Task: estimate the r2SCAN+rVV10 result for a free-standing (-111) film of 2 cation layers cut from monoclinic (P21/c) HfO2 (with 4 × (O replaced by 2 F) on each face per 44 Å² cell) (remark: not checked against measurements; it may have no barrier to the lower form; only metastable).
Answer: surface energy γ (mean of both faces, relative to the crystal and free HF and H2O at 0 K) -0.9 J/m2, formation energy relative to bulk monoclinic P21/c and gas-phase HF and H2O at 0 K -640.1 meV per cation, ΔE per O → 2 F exchange vs. the bare slab (HF in, H2O out, negative if favorable) -1.631 eV, E − E_min (E_min: lowest energy found for this film) 24 meV per cation, absolute vacuum-level difference between the two surfaces 0.00 eV and ionisation potential shift relative to the clean slab (measured from the bulk valence band maximum, averaged over the two faces) 3.00 eV

Task: estimate the HSE06 on r2SCAN+rVV10 geometries result for a freestanding (001)-oriented tetragonal ZrO2 (P42/nmc) thin film with a thickness of 8 cation layers (clean slab, indexed to a 3.6 × 3.6 × 5.2 Å bulk cell) (remark: not checked against measurements).
Answer: surface energy γ (mean of both faces) 1.3 J/m2, energy with respect to the bulk monoclinic (P21/c) phase 352.3 meV per cation, energy of the uncleaved crystal above the bulk monoclinic phase (space group P21/c) 95.3 meV per cation and absolute vacuum-level difference between the two surfaces 0.00 eV

Task: estimate the one-shot HSE06 on r2SCAN+rVV10 orbitals and geometries result for a free-standing (001) film of 4 cation layers cut from polar orthorhombic (Pca21) Hf0.5Zr0.5O2 (polar axis c, Hf and Zr in alternate planes, with 1 × (OH⁻ added on the positive face and H⁺ added on the negative face) per 26 Å² cell) (remark: not checked against measurements).
Answer: surface energy γ (mean of both faces, relative to the crystal and free H2O at 0 K) 1.2 J/m2, total energy referenced to the bulk monoclinic (P21/c) crystal and isolated H2O molecules at T = 0 K 559.8 meV per cation and energy of the uncleaved crystal above the bulk monoclinic phase (space group P21/c) 66.7 meV per cation